According to RPBE, YMgPd (P-62m) (remark: +0.48 eV on another face) has an adsorption energy of H less that of CO by RPBE of 1.15 eV.
At the RPBE level, Pt2Al (Pnma) (remark: +1.16 eV on another face) shows an adsorption energy of H less that of CO by RPBE of 0.91 eV.
According to RPBE, La3Pd4 (R-3) (remark: +0.39 eV and +0.73 eV on other faces) has an adsorption energy of H less that of CO by RPBE of 0.77 eV.